Ag7Ge (space group Fm-3m, cubic), on the lattice of Pd7Ge | PET-OMAD-S (machine-learned potential) | bulk modulus: 222 GPa
Ag3Cu4Rh (space group I4/mmm, tetragonal) | DFT-PBEsol | bulk modulus: 156 GPa
CuScTe2 (space group R-3m, rhombohedral) | DFT-r2SCAN | bulk modulus: 62 GPa
TiZnAl (space group P63/mmc) | DFT-HSE06 | bulk modulus: 117 GPa
BaCu2Ru3 (space group P6/mmm, hexagonal) | DFT-PBEsol | bulk modulus: 151 GPa
IrKS2 (space group P-3m1, trigonal) | DFT-r2SCAN | bulk modulus: 79 GPa
Ba2ZnAl (space group Imm2) | DFT-PBEsol | bulk modulus: 28 GPa
Ag2As2CuFeO8 (space group P-4, tetragonal) | DFT-PBEsol | bulk modulus: 60 GPa
Ag4In2SbSn (space group Pm, monoclinic) | MACE-MPA-0 (machine-learned potential) (remark: doubtful: it relaxed to a cell whose proportions differ from the given one's by over 8%) | bulk modulus: 51 GPa
AlRhRu2 (space group P4/mmm, tetragonal) | optPBE-vdW | bulk modulus: 228 GPa
Ba6SSe3Te2 (space group C2/m) | PET-OMat-S+D3(BJ) (machine-learned potential) | bulk modulus: 36 GPa
HgMgSeTe (space group Pmn2_1, orthorhombic) | SevenNet-l3i5 (machine-learned potential) | bulk modulus: 37 GPa
C10F22 (space group P-1, triclinic) | rVV10 | bulk modulus: 15 GPa
Ir2AgCuAl2 (space group P4mm) | PET-OMat-S (machine-learned potential) | bulk modulus: 153 GPa
N2Sc3Sn (space group P6_3/mmc, hexagonal) | DFT-HSE06 | bulk modulus: 142 GPa
Cu6NbVTe8 (space group P-4m2) | MACE-MPA-0 (machine-learned potential) | bulk modulus: 29 GPa
CaHPZn (space group P6_3mc, hexagonal) | SevenNet-l3i5 (machine-learned potential) | bulk modulus: 63 GPa
IrCoGe2Si2 (space group R-3m) | MACE-MPA-0 (machine-learned potential) | bulk modulus: 161 GPa
Hg2NI (space group P63/mmc) | PET-MAD-S 1.6 (machine-learned potential) | bulk modulus: 54 GPa
CoSi3Zr3 (space group C2/m, monoclinic) | PET-OMat-S (machine-learned potential) | bulk modulus: 147 GPa
C3Ti2V2 (space group R3m, rhombohedral) | PET-OMAD-S (machine-learned potential) | bulk modulus: 199 GPa
Au4AgSb (space group C2/m) | PET-MAD-S 1.6 (machine-learned potential) (remark: doubtful: it relaxed to a cell whose proportions differ from the given one's by over 8%) | bulk modulus: 107 GPa
Hg3Se4Zn (space group Amm2, orthorhombic) | SOGGA11 | bulk modulus: 37 GPa
CrO2Zn (space group Cmmm, orthorhombic) | PET-OMat-S (machine-learned potential) (remark: doubtful: it relaxed to a cell whose proportions differ from the given one's by over 8%) | bulk modulus: 122 GPa